First-principles data

aqueous oxidation of the Si-Ge bond of Si(OH)2-Ge on an edge of a ten-atom cage cut from silicon and capped with H, as on a (100) face, with Si elsewhere (a cluster model of SiGe) by peracetic acid, with 3 extra water molecules treated explicitly, 1 mol L⁻¹ etchant, oxidation via a multistep mechanism / r2SCAN-D4/SMD//B3LYP-D4 (remark: this method missed its lab check) / ΔG of the reactant complex vs. separated reactants (25 °C): 5.4 kJ/mol / Gibbs energy of activation for TS1 measured from the separated reactants (Si-O formation and H transfer, 25 °C): 53.8 kJ/mol / free energy of the adduct intermediate relative to the isolated reactants at 25 °C: 48.1 kJ/mol / Gibbs free energy change from the free reactants to the second transition state (Ge–O bond forms as the Si–Ge and O–O bonds break) at 25 °C: 40.5 kJ/mol / ΔG(separated reactants → product complex) at 25 °C: -431.2 kJ/mol
oxalic acid cleavage of the Ge-O bond in Ge(OH)3-OGe(OH)3, a cluster model of GeO2, in aqueous solution, 3 additional explicit water molecules, 1 M etchant, associative mechanism / ωB97M-V/SMD//B3LYP-D4 (remark: this method missed its lab check) / ΔG of the reactant complex vs. separated reactants (25 °C): 26.3 kJ/mol / G_rel of the 1st TS (forming Ge–O bond, 25 °C, zero at separated reactants): 54.0 kJ/mol / ΔG(INT1, adduct) at 25 °C relative to separated reactants: 33.1 kJ/mol / relative Gibbs energy of the adduct INT2 (25 °C, separated reactants as zero): 16.3 kJ/mol / G_rel of TS3 (Ge–O formation + H transfer, 25 °C, zero at isolated reactants): 40.1 kJ/mol / Gibbs free energy of the third intermediate (adduct) relative to the separated reactants at 25 °C: 1.8 kJ/mol